DFT results

1. first transition state in the aqueous cleavage of the Si-O bond of SiH2(OH)-OSiH3 (a cluster model of hydrogen silsesquioxane) by HF with H3O⁺, 3 further explicit waters, etchant at 1 mol/L, its parts already together, associative path; at this point: Si-F forms and 3 H transfers: B3LYP-D4/C-PCM distance between the central Si and the leaving O 1.665 Å, modulus of the imaginary frequency ω_i 210 cm-1, incipient Si–F bond length 2.217 Å, entering group–reaction centre–leaving group angle 84 degrees
2. intermediate in the aqueous cleavage of the Si-O bond of Si(OH)3-OH by H3PO4 with H3O⁺, 3 further explicit waters, etchant at 1 mol/L, its parts already together, associative path; at this point: adduct: B3LYP-D4/C-PCM distance between the central Si and the leaving O 1.939 Å
3. the second transition state in the aqueous cleavage of the Si-O bond of Si(OSiH3)2(OH)-OSiH3 (a cluster model of SiO2) by water (helped by acetic acid), 3 further explicit waters, etchant at 1 mol/L, associative path; at this point: Si-O breaks and 2 H transfers: B3LYP-D4/C-PCM distance between the central Si and the leaving O 1.926 Å, modulus of the imaginary frequency ω_i 356 cm-1
4. the second intermediate in the aqueous cleavage of the Si-O bond of SiF3-OSi(NH2)3 (a cluster model of silicon oxynitride) by HF with H3O⁺, 3 further explicit waters, etchant at 1 mol/L, its parts already together, associative path; at this point: adduct: B3LYP-D4/C-PCM distance between the central Si and the leaving O 1.753 Å
5. transition state for Si(OCH₃)₃(CH₂CH₂CH₃) + SiF(OSiH₃)₃ → SiF(OCH₃)₂(CH₂CH₂CH₃) + Si(OCH₃)(OSiH₃)₃ in the gas phase, singlet path; second reactant: a molecular model of a fluoride; surface modeled: silica: ωB97X-D3(BJ) Si-O distance (breaking bond) 1.93 Å, bond order (Mayer) of the Si–O bond undergoing cleavage 0.50, Si-F distance (breaking bond) 2.24 Å, bond order (Mayer) of the Si–F bond undergoing cleavage 0.23, d(Si–F) of the forming bond 1.77 Å, MBO(Si···F) for the bond being formed 0.71
6. third transition state for Si–O bond cleavage in SiF₃-OSiH₃ (SiO₂ cluster model) by HCl in water, 3 further explicit waters, etchant at 1 mol/L, its parts already together, associative path; at this point: Si-Cl forms and 2 H transfers: B3LYP-D4/C-PCM distance between the central Si and the leaving O 1.748 Å, modulus of the imaginary frequency ω_i 58 cm-1, incipient Si–Cl bond length 2.495 Å, entering group–reaction centre–leaving group angle 87 degrees
7. gaseous Si(O)HBr⁻, doublet, anion of: bromohydridooxosilicon: ωB97X-D3(BJ) Si–O separation 1.552 Å, Si–H separation 1.523 Å, Si–Br separation 2.376 Å, angle between the Si–Br and Si–H bonds 97 degrees, angle between the Si–Br and Si–O bonds 115 degrees, angle between the Si–H and Si–O bonds 117 degrees
8. second intermediate in the aqueous cleavage of the Si-O bond of Si(OH)2-O in the ring Si(OH)2O(SiH2O)2 (a cluster model of strained SiO2) by acid hydrolysis with H3O⁺, 3 further explicit waters, etchant at 1 mol/L, associative path; at this point: adduct: B3LYP-D4/C-PCM distance between the central Si and the leaving O 1.996 Å
9. second transition state in the aqueous cleavage of the Si-O bond of Si(OH)3-OGe(OH)3 (a cluster model of SiGe's oxide) by OH⁻, 3 further explicit waters, etchant at 1 mol/L, associative path; at this point: Si-O breaks: B3LYP-D4/C-PCM distance between the central Si and the leaving O 2.249 Å, modulus of the imaginary frequency ω_i 169 cm-1
10. intermediate species in Si–O bond rupture through attack of OH⁻ on Si(OH)₂F-OSi(OH)₃ (a molecular model of SiO₂) in aqueous medium, 6 further explicit waters, etchant at 1 mol/L, associative path; at this point: adduct: B3LYP-D4/C-PCM distance between the central Si and the leaving O 1.707 Å
11. second intermediate in the aqueous cleavage of the Si-O bond of Si(OH)3-OCH3 (a cluster model of deposited SiO2) by HF2⁻, 3 further explicit waters, etchant at 1 mol/L, associative path; at this point: adduct: B3LYP-D4/C-PCM distance between the central Si and the leaving O 2.058 Å, Si–F bond distance (new bond) 1.682 Å, ∠(new bond, bond to LG) 176 degrees
12. the third transition state in the aqueous cleavage of the Si-O bond of Si(OH)F2-OSiH3 (a cluster model of SiO2) by NH3, 3 further explicit waters, etchant at 1 mol/L, associative path; at this point: 3 H transfers: B3LYP-D4/C-PCM distance between the central Si and the leaving O 1.794 Å, modulus of the imaginary frequency ω_i 408 cm-1
13. second transition state in the aqueous cleavage of the Si-O bond of Si(OH)-O at a corner of the prism Si6O9, on the edge between its two triangles, whose other corners bear H (a cluster model of SiO2) by HF with H3O⁺, 3 further explicit waters, etchant at 1 mol/L, its parts already together, associative path; at this point: Si-O breaks and H transfer: B3LYP-D4/C-PCM distance between the central Si and the leaving O 1.929 Å, modulus of the imaginary frequency ω_i 446 cm-1
14. second transition state in the aqueous cleavage of the Si-O bond of Si(OSi(OH)3)2F-OSi(OH)3 (a cluster model of SiO2) by OH⁻, 3 further explicit waters, etchant at 1 mol/L, associative path; at this point: Si-O breaks: B3LYP-D4/C-PCM distance between the central Si and the leaving O 2.268 Å, modulus of the imaginary frequency ω_i 170 cm-1
15. second transition state (TS2) on the pathway in which OH⁻ attacks SiF₃-OSi(OH)F₂ (a cluster representing SiO₂) in water and breaks its Si–O bond, 3 further explicit waters, etchant at 1 mol/L, associative path; at this point: 3 H transfers: B3LYP-D4/C-PCM distance between the central Si and the leaving O 1.656 Å, modulus of the imaginary frequency ω_i 553 cm-1
16. the gas-phase protolysis SiH(CH3)3 + HCOOH → Si(CH3)3(OCHO) + H2: ωB97X-D3(BJ) r_Si–O (new bond in product 1) 1.72 Å, Si-O Mayer BO (bond formed, product 1) 0.98, first product's Hirshfeld charge on silicon 0.45 e, interatomic distance for the second product's new H-H bond 0.76 Å, Mayer bond order of the new H-H bond in the second product 1.00
17. first transition state in the aqueous cleavage of the Si-O bond of Si(OH)F2-OH by F⁻, 3 further explicit waters, etchant at 1 mol/L, associative path; at this point: Si-F forms: B3LYP-D4/C-PCM distance between the central Si and the leaving O 1.621 Å, modulus of the imaginary frequency ω_i 110 cm-1, incipient Si–F bond length 2.325 Å, entering group–reaction centre–leaving group angle 84 degrees
18. the first transition state in the aqueous cleavage of the Si-O bond of SiF3-OSiF3 (a cluster model of SiO2) by HF, 3 further explicit waters, etchant at 1 mol/L, associative path; at this point: Si-F forms and 2 H transfers: B3LYP-D4/C-PCM distance between the central Si and the leaving O 1.607 Å, modulus of the imaginary frequency ω_i 164 cm-1, incipient Si–F bond length 2.391 Å, entering group–reaction centre–leaving group angle 78 degrees
19. second TS of F⁻-induced Si–O bond scission in aqueous Si(OH)₃-OSi(OSiH₃)₃ (a molecular model of SiO₂), 3 further explicit waters, etchant at 1 mol/L, associative path; at this point: Si-O breaks: B3LYP-D4/C-PCM distance between the central Si and the leaving O 2.287 Å, modulus of the imaginary frequency ω_i 156 cm-1
20. second transition state in the aqueous cleavage of the Si-O bond of SiF3-OPO(OH)2 (a cluster model of phosphosilicate glass) by water, 3 further explicit waters, in pure water, associative path; at this point: H transfer: B3LYP-D4/C-PCM distance between the central Si and the leaving O 1.656 Å, modulus of the imaginary frequency ω_i 543 cm-1
21. second transition state in the aqueous cleavage of the Si-O bond of Si(OH)2F-OSi(OH)3 (a cluster model of SiO2) by HF2⁻ with NH4⁺, 3 further explicit waters, etchant at 1 mol/L, its parts already together, associative path; at this point: 2 H transfers: B3LYP-D4/C-PCM distance between the central Si and the leaving O 1.877 Å, modulus of the imaginary frequency ω_i 586 cm-1
22. third transition state in the aqueous cleavage of the Si-O bond of Si(NH2)2(OH)-OSiH3 (a cluster model of silicon oxynitride) by water (helped by H3PO4), 3 further explicit waters, etchant at 1 mol/L, associative path; at this point: Si-O forms: B3LYP-D4/C-PCM distance between the central Si and the leaving O 1.656 Å, modulus of the imaginary frequency ω_i 70 cm-1, incipient Si–O bond length 2.892 Å, entering group–reaction centre–leaving group angle 173 degrees
23. the fourth transition state in the aqueous cleavage of the Si-O bond of SiF3-OSi(OH)3 (a cluster model of SiO2) by HF with acetic acid, 3 further explicit waters, etchant at 1 mol/L, its parts already together, associative path; at this point: Si-O breaks: B3LYP-D4/C-PCM distance between the central Si and the leaving O 3.124 Å, modulus of the imaginary frequency ω_i 42 cm-1
24. TS1 (aqueous Si–O cleavage by H₂PO₄⁻, Si(OSiH₃)₂F-OSiH₃ cluster model of SiO₂), 3 further explicit waters, etchant at 1 mol/L, associative path; at this point: Si-O forms: B3LYP-D4/C-PCM distance between the central Si and the leaving O 1.620 Å, modulus of the imaginary frequency ω_i 99 cm-1, incipient Si–O bond length 2.320 Å, entering group–reaction centre–leaving group angle 81 degrees